{"formula": "Y2Au3Al4Si2", "sg": "Cmmm", "xc": "r2SCAN meta-GGA", "compression modulus [GPa]": 113}
{"formula": "PaOICl", "sg": "R3m", "xc": "HSE06 hybrid DFT", "max abs(m) in Pa atomic spheres [Bohr magnetons]": 0.73}
{"formula": "Zr6RuGe2", "sg": "P-62m", "xc": "r2SCAN meta-GGA", "hyperbolic spectral bandwidth Δ(ħω) [eV]": 0.00, "absorptive part ε_2 of the interband dielectric function averaged from 800 to 2500 nm": 45}
{"formula": "PdC4N2H6Br2", "sg": "P2_1/c", "xc": "r2SCAN+rVV10", "C44 [GPa]": 2.2, "C55 [GPa]": 8.7, "C66 [GPa]": 7.8, "C15 [GPa]": 1.1, "C25 [GPa]": -2.9, "C35 [GPa]": 4.2}
{"formula": "Ta4C2SbAs", "sg": "P-6m2", "xc": "r2SCAN meta-GGA", "interband ε_2 at 3 eV": 14, "interband ε_2 at 5 eV": 12}
{"formula": "Dy4N2Te3", "sg": "P2_1/c", "xc": "r2SCAN+rVV10", "electron effective mass [m_e]": 1.70}
{"formula": "Ca3Br5Cl", "sg": "Cmmm", "xc": "r2SCAN+rVV10", "calculated bandgap energy [eV]": 4.99}
{"formula": "NaCo3(HAsO4)2(AsO4)", "sg": "C2/c", "xc": "r2SCAN+U", "formation energy from the elements [eV atom⁻¹]": -1.49}